DFT results

Compound; Symmetry; Functional; Result
LuSbI6; C2; r2SCAN shifted to the HSE06 gap + SOC; "index of refraction at 589 nm for light polarized perpendicular to the ab-plane 2.61; b-axis refractive index at 589 nm 2.74; refractive index along the a axis at 589 nm 2.74"
Pt2RbS3; #166; HSE; calculated E_gap 2.17 eV
Pd12Cu3Ga; P4/mmm; r²SCAN; "shortest Pd–Cu distance 2.71 Å; Pd–Pd nearest-neighbor distance 2.71 Å; shortest Pd–Ga distance 2.73 Å"
ScBi2K3Se6; #12; r2SCAN+rVV10; energy offset between the first and second valence bands 0.34 eV
UY3Li4S8; #166; r²SCAN; DOS at the Fermi level (SOC included) 0.07 per eV per atom
RuErSi; #62; r²SCAN; "modulus of rigidity (G) 59.9 GPa; modulus of elasticity in tension 158 GPa; Poisson ratio 0.32; crystallographic density Dx 9.43 g/cm^3; bulk modulus 146 GPa; universal anisotropy index (5G_V/GR + KV/KR − 6) 0.57"
Gd2Cs2Se3S; #156; r2SCAN+rVV10; ΔE to next VB (same spin) 0.00 eV
Be2CuCl6; #15; r2SCAN+rVV10; "density of states effective mass for electrons 9.1 m_0; electron effective density of states (Nc) at room temperature 6.9e+20 cm^-3; energy of the next same-spin conduction band above the lowest conduction band 0.00 eV; effective mass of holes 8.6 m_0; density of states effective mass of holes 10 m_0; effective density of states at the valence band edge at room temperature 8.2e+20 cm^-3"